Simulation summary

[HSE12] monoclinic Br6 Tl2 Zr1 (space group C2/m), (110) slab, 11.9 Å film (remark: doubtful: the cells may differ in a second way, such as a distortion that only some of them made, so their differences needn't come from the stated change): E_vac − E_VBM = 7.69 eV
[MS1] orthorhombic Mo1 Re1 S8 W2 (space group Imm2), neutral molybdenum-on-tungsten antisite, 24-atom cell: D(E) averaged from about 0.4 eV below to about 0.4 eV above EF = 0.238 states/eV per atom
[hybrid DFT (HSE06)] orthorhombic Ag1 Al2 Si1 Sr1 (space group Imm2), (100) slab, 8.4 Å film: D(E) averaged from about 0.2 eV below to about 0.2 eV above EF = 0.352 states/eV per atom
[r2SCAN+rVV10] trigonal Pb4 S3 Sn2 Te3 (space group P3m1), aluminum incorporated on the tin sublattice (next to 3 S and 3 Te), 1 in 6: substitutional energy = -0.09 eV
[PET-OMAD-S (machine-learned potential)] InBSb2 (space group P3m1): V/N = 25.0 Å³ per atom
[SevenNet-0 (machine-learned potential)] tetragonal Al1 In1 La4 O1 (space group I4mm): polycrystalline transverse sound velocity = 1.342 km s⁻¹, elastic Debye temperature θD = 146.0 K
[r2SCAN+D3(BJ)+SOC] HfRh6Ge3P (space group P-6m2): D(E) averaged from about 0.4 eV below to about 0.4 eV above EF = 0.446 states/eV per atom
[r2SCAN+SOC] Pd7Cu3 (space group C2/m), neutral Pd vacancy (site 2 of 4), 30-atom cell: D(E) averaged from about 0.4 eV below to about 0.4 eV above EF = 0.984 states/eV per atom
[G0W0+BSE] monoclinic O8 Se3 Te1 (space group Pm): median optical excitation energy = 7.163 eV
[rev-vdW-DF2] tetragonal Cd4 S5 Sn1 (space group I4/mmm), (110) slab, 10.9 Å film: D(E) averaged from about 0.2 eV below to about 0.2 eV above EF = 0.084 states/eV per atom
[DFT-PBEsol] CdHgSSe (space group P3m1), neutral Hg vacancy (next to 3 S and 1 Se), 36-atom cell, from the pure elements: defect formation enthalpy ΔHf = 2.32 eV
[DFT (r2SCAN)] cubic B1 Ni6 Sn2 (space group Fm-3m), (111) slab, 17.4 Å film: D(E) averaged from about 0.2 eV below to about 0.2 eV above EF = 0.647 states/eV per atom
[hybrid DFT (HSE06)] RbCl2F (space group P4/mmm), (110) surface, 14.0 Å film: CBM depth below vacuum = 3.05 eV
[hybrid DFT (HSE06)] monoclinic Fe4 Pd2 Pt3 (space group C2/m), (001) slab, 7.7 Å film: calculated VBM–CBM gap = 0.00 eV
[hybrid DFT (HSE06)] tetragonal Hf1 Mg3 Sc4 (space group P4/mmm), (110) slab, 11.4 Å film: calculated VBM–CBM gap = 0.00 eV
[r2SCAN+D3(BJ)] BaSe2O5 (space group C2/c), sheet, 1 layer: enthalpy of formation = -1.51 eV atom⁻¹
[optPBE-vdW] tetragonal Cs2 Se4 Tl1 V1 (space group I-42m), (001) slab, 11.5 Å film: CBM depth below vacuum = 4.12 eV
[HISS+SOC] tetragonal As4 Be1 Sn2 Zn1 (space group I-4), (100) slab, 5.7 Å film: CBM depth below vacuum = 3.94 eV
[vdW-DF-cx] monoclinic S7 Te1 Zr4 (space group Cm) (remark: doubtful: it includes the strain energy of another functional's geometry): excess enthalpy over a mechanical mixture of P63mc ZrTe2 and P63mc ZrS2 = 6.369 meV per atom
[hybrid DFT (HSE06)] tetragonal Cl1 Cs1 F1 (space group I4/mmm), (110) slab, 6.0 Å film: calculated VBM–CBM gap = 4.98 eV
[DFT-PBEsol] triclinic In1 Sb2 Se1 (space group P-1), (010) slab, 13.9 Å film (remark: doubtful: the cells may differ in a second way, such as a distortion that only some of them made, so their differences needn't come from the stated change): E_vac − E_VBM = 4.79 eV
[HSE06+D3(BJ)] beta-gallium selenide, carbon incorporated on the selenium sublattice, 1 in 16: calculated largest spacing between adjacent energy levels near the Fermi level = 1.151 eV, calculated gap between the highest occupied and lowest unoccupied levels = 0.770 eV [experiment: undoped GaSe (hexagonal, P63/mmc): band gap = 2.09 eV]
[DFT (r2SCAN)] Hf5Mo5Ge6 (space group P321): cell length a = 7.724 angstrom, c lattice constant = 5.293 angstrom
[HISS] YRu2Ga2B (space group P4/mmm), Ir substituting for Ru, 1 in 8: D(E) averaged from about 0.4 eV below to about 0.4 eV above EF = 0.218 states/eV per atom